First-principles data

Within PBEsol, ordered Mg0.25Cd0.5Zn0.25O (Pmm2) is found to have a wavenumber of the lowest-lying optical phonon at the Brillouin zone centre (negative if imaginary) of 57.39 cm-1, a lattice thermal conductivity (κxx + κyy + κzz)/3 at room temperature of 14.74 W m-1 K-1 and a mean κ_lat of the monoisotopic crystal at room temperature of 15.47 W m-1 K-1.